{"formula": "amorphous Ga-Zn oxide (Ga:Zn = 1:5)", "case": "Zn atom (bonded to 4 O; 3.05 Å from the defect) at an O vacancy holding two H (charge +2; as one H on metal and a hydroxyl; the missing O was bonded to 1 Ga and 3 Zn; nearest metals Ga at 1.7 Å, Zn at 2.1 Å, Zn at 2.1 Å, Zn at 2.3 Å and Zn at 3.4 Å)", "xc": "r2SCAN", "remark": "not checked against measurements; a learned potential made the glass; without the cell's charged background, about 0.2 eV higher per unit of positive charge; with the core hole its sign may differ", "initial-state Zn 1s core-level binding energy shift relative to the Zn average in the defect-free film [eV]": 0.28, "initial-state chemical shift of the Zn 1s XPS binding energy from the same atom's defect-free value [eV]": 0.22}
{"formula": "amorphous indium zinc oxide with an atomic In:Zn ratio of 1:2", "case": "Zn atom (neighbours O at 1.92, 1.93 and 1.94 Å; H at 1.64 Å; nearest metal In at 2.92 Å; 1.64 Å from the defect) at an O vacancy holding one H (charge +1; as H on metal; the missing O was bonded to 2 In and 1 Zn; nearest metals Zn at 1.8 Å, In at 2.0 Å, In at 2.3 Å, In at 3.2 Å and Zn at 3.5 Å)", "xc": "r2SCAN", "remark": "not checked against measurements; a learned potential made the glass; without the cell's charged background, about 0.2 eV higher per unit of positive charge; with the core hole its sign may differ", "initial-state Zn 1s core-level binding energy shift relative to the Zn average in the defect-free film [eV]": 0.63, "initial-state chemical shift of the Zn 1s XPS binding energy from the same atom's defect-free value [eV]": 1.07}